DFT results

face-centered cubic Hg [Fm-3m] was studied in DFT-r2SCAN (remark: doubtful: it includes the strain energy of another functional's geometry), where its energy relative to the P6/mmm structure equals 22.35 meV/atom.
ordered In0.5Al0.5P0.5Sb0.5 [Pmm2] (+2% biaxial (001) strain at constant perpendicular cell length) was studied in DFT-PBE (remark: without LO-TO splitting), where its top optical phonon equals 330 cm-1.
Within DFT-PBEsol, Hg2BiBr [R-3m] (at 6 GPa) is found to have a density of states within about 0.2 eV of the Fermi level of 0.442 states/eV per atom and a mean Fermi velocity of 6.848 10⁵ m/s.
ordered Ge0.5Si0.5O2 [Cmmm] (uniaxial [100] strain of +2%, laterally clamped) was studied in PET-OMat-S+D3(BJ) (machine-learned potential), where its energy relative to the unstrained cell equals 5.521 meV/atom and its uniaxial stress, positive in tension equals 9.810 GPa.